DFT results

compound, space group, case, functional, result
AlTi3C4, Pm-3m, "neutral vacancy on the C sublattice (VC), Wyckoff position 3d at (0.5, 0, 0), in the C-rich limit", r2SCAN, defect formation energy (no ionic relaxation) -0.44 eV; ΔM_tot 0.0 Bohr magnetons
InIrCoZr (111), F-43m, "outermost layer Co, subsurface In", r2SCAN, work function φ 3.8 eV